Within HSE06, a pair made of substitutional carbon on the boron site and substitutional carbon on the nitrogen site in h-boron nitride [P63/mmc, #194] (at the measured lattice, charge +1, spin 1/2, about C2v symmetry, nucleus: B with 3 N at 1.43 to 1.51 Å, 2.85 Å from the atom with the most spin, mean of 2 alike) (remark: in a test radical the isotropic part was over 25% off the all-electron value) is found to have a principal ¹¹B hyperfine value (smallest in size) of -2.39 MHz, a principal ¹¹B hyperfine value (middle in size) of -3.00 MHz, a principal ¹¹B hyperfine value (largest in size) of -3.76 MHz and a core-polarization part of the isotropic ¹¹B hyperfine coupling of -0.46 MHz.